crystal & system & functional & remark & alloy formation energy referenced to the corresponding CrCl3 and CrI3 sheets [meV atom⁻¹] \\
\hline
Cr2I5Cl & 2D form & r2SCAN meta-GGA & doubtful: it includes the strain energy of another functional's geometry & 11.83 \\
Cr2ICl5 & 2D form & WC & doubtful: it includes the strain energy of another functional's geometry & 11.64 \\